DFT results

* zinc-blende GaP (F-43m, No. 216), Y dopant on a Ga site, neutral, defect concentration 1 × 10²⁰ cm⁻³: r²SCAN + T-matrix and Boltzmann transport (remark: this method missed its lab check) loss of lattice thermal conductivity (LTC) at 300 K 68 %, increase in thermal resistivity at 300 K 20 m K/kW
* 3C-SiC, Zr dopant on a Si site, neutral, defect concentration 1 × 10²⁰ cm⁻³: HSE06 (partly with r²SCAN force constants) + T-matrix and Boltzmann transport (remark: the same calculation in r2SCAN missed its lab check; may not be converged in the phonon mesh; from a small supercell, whose images affect the defect strongly) loss of lattice thermal conductivity (LTC) at 300 K 61 %, increase in thermal resistivity at 300 K 2.8 m K/kW
* MgO (Fm-3m, No. 225), N dopant on an O site, q = +1, S = 2/2, without phonon–carrier scattering, n_def = 1×10²⁰ cm⁻³: r²SCAN + T-matrix and Boltzmann transport (remark: this method missed its lab check on dopants that give free carriers; the defect's scattering is probably a little low; leaves out scattering by the defect's spin or reorientation) loss of lattice thermal conductivity (LTC) at 300 K 24 %, increase in thermal resistivity at 300 K 6.0 m K/kW
* monoclinic Ga2O3, Pt dopant on a Ga site, Ga_oct site, charge state +1, n_def = 1 × 10²⁰ cm⁻³, scattering by free carriers not included, isotropic average: PBEsol (partly with r²SCAN force constants) + T-matrix and Boltzmann transport (remark: the same calculation in r2SCAN missed its lab check on dopants that give free carriers; the defect's scattering is probably a little low; probably a little high, from the phonon mesh) loss of lattice thermal conductivity (LTC) at 300 K 11 %, increase in thermal resistivity at 300 K 7.1 m K/kW